The (101̄0) facet of Ti₃W₃Al₂ (R32) (4.1 Å thick film) was studied in DFT-PBEsol, where its DOS near E_F (about ±0.2 eV) equals 1.060 states/eV per atom. The (1 0 0) facet of ordered Sb₂Se₁.₅Te₁.₅ (Immm) (8.5 Å thick film) was studied in DFT-HSE06, where its calculated E_gap equals 0.00 eV. In the lab, bulk Sb2Se1.5Te1.5 (alloy) shows an optical gap of 0.09 eV (optical properties). Within DFT-PBEsol, the (1 0 0) facet of SrTe₂ (I4/mcm) (13.8 Å thick film) is found to have a calculated E_gap of 0.82 eV. S substituting for Sb in Ba2HgSbBi (Cmc21) (1 in 6) was studied in DFT-PBEsol (remark: doubtful), where its substitution energy equals -1.43 eV. Within DFT-r2SCAN, CaAu₆Si₂ (P4/mmm) is found to have a cell length a of 4.375 Å and a lattice parameter c of 8.602 Å. Within vdW-DF2, KLaHfZrO₆ (Cm) is found to have a calculated E_gap of 3.45 eV. Within DFT-PBEsol, SrPd₂In (Pmmn) is found to have a DOS near E_F (about ±0.4 eV) of 0.390 states/eV per atom. Within MS-B86bl, the (11-20) surface of In3AlSb4 (P3m1) (9.1 Å film) is found to have an electron affinity χ of 3.64 eV. Zr₃FeAl₃Si₂ (P6̄2m) was studied in DFT-HSE06, where its DOS near E_F (about ±0.4 eV) equals 0.420 states/eV per atom. The (1 0 0) facet of perovskite GdNiO₃ (Pnma) (5.5 Å thick film) was studied in DFT-PBEsol, where its average nearest-neighbor distance equals 1.916 Å, its film thickness t from the outermost nuclear positions equals 4.587 Å and its separation of the closest pair of atoms equals 1.814 Å. Within rev-vdW-DF2, GaS (Cmcm) is found to have a cell length a of 3.602 Å, a lattice constant b of 6.237 Å, a lattice parameter c of 15.53 Å, a crystallographic density D_x of 3.876 g/cc, an average nearest-neighbor distance of 2.348 Å and a mean S–neighbor distance (3 nearest neighbors) of 2.348 Å. Experimentally, GaS (hexagonal (lamellar), P63/mmc) has a density of 3.86 g/cm³. The (100) surface of NaBGeO4 (I-4) (7.2 Å film) was studied in DFT-HSE06, where its electron affinity χ equals 1.64 eV. Within DFT-HSE06, LiBa4Ta3O12 (Im-3m) is found to have a calculated largest E_g near the Fermi energy of 4.452 eV and a calculated E_gap (HOMO-LUMO) of 4.452 eV. V substituting for Nb in NbCrN (P4/nmm) (12.5% V) was studied in DFT-PBEsol, where its DOS near E_F (about ±0.4 eV) equals 0.414 states/eV per atom. Within DFT-HSE06, the (1 1 0) facet of Si₂CGe (Fmm2) (8.1 Å thick film) is found to have a VBM depth below vacuum of 4.72 eV. Within DFT-PBEsol, the (0001) facet of RhPt₂Al₄ (R3̄m) (13.7 Å thick film) is found to have a calculated E_gap of 0.00 eV. Pb₄SnSe₄Te (Cm) was studied in DFT-PBEsol (remark: doubtful: it relaxed to a cell whose proportions differ from the given one's by over 8%), where its volume per atom equals 28.9 Å3/atom. The (11-20) surface of HgGaSbTe (R3m) (11.1 Å film) was studied in DFT (LDA) (remark: doubtful: it includes the strain energy of another functional's geometry), where its specific surface energy equals 0.40 J/m^2. Li₅AgCu (Imm2) was studied in PET-OMat-S (machine-learned potential), where its volume per atom equals 15.8 Å3/atom. Neutral Al on the Y site (Al_{Y}) (next to 6 O) in YAlCO (R3̄m) (32 atoms per supercell, pure elements as reference) was studied in DFT-HSE06 (remark: doubtful: it includes the strain energy of another functional's geometry), where its defect formation energy equals 2.89 eV. Within DFT-HSE06, the (101̄0) facet of Ca₆Pd₂Ge (P6̄2m) (20.1 Å thick film) is found to have a calculated E_gap of 0.00 eV. Within DFT-HSE06, a neutral As vacancy (site 3 of 4) in In2GaAs2Sb (Pmm2) (24-atom cell, from the pure elements) (remark: doubtful: it includes the strain energy of another functional's geometry) is found to have a defect formation energy of 2.81 eV. Within r2SCAN+SOC, the (0 1 0) facet of NbVMo₂B₄ (Amm2) (7.9 Å thick film) is found to have a DOS near E_F (about ±0.2 eV) of 0.703 states/eV per atom. Within SG4, the (110) surface of MgZnGa (C2/m) (11.1 Å film) is found to have a calculated E_gap of 0.00 eV.